r2SCAN+SOC gives free holes in Ruddlesden–Popper Ba3O7Zr2 a S (900 K, doping 1e+18 cm⁻³) of 876 μV/K, a S (900 K, doping 1e+19 cm⁻³) of 678 μV/K, a S (900 K, doping 1e+20 cm⁻³) of 479 μV/K and a S (900 K, doping 1e+21 cm⁻³) of 281 μV/K.
r2SCAN meta-GGA predicts that O2SeSm2 (space group P-3m1, #164) has a square root of the per-axis mean-square displacement (MSD) of Sm at 0 K of 0.031 Å, a square root of the per-axis mean-square displacement (MSD) of O at 0 K of 0.055 Å and a square root of the per-axis mean-square displacement (MSD) of Se at 0 K of 0.039 Å.
r2SCAN+rVV10 and r2SCAN gives AgCu3In4Te8 (space group P1, #1) a directionally averaged high-frequency permittivity of 11.41.
r2SCAN meta-GGA predicts that N8ScZr6 (space group Fm-3m, #225) has a formation enthalpy of -1.9 eV atom⁻¹.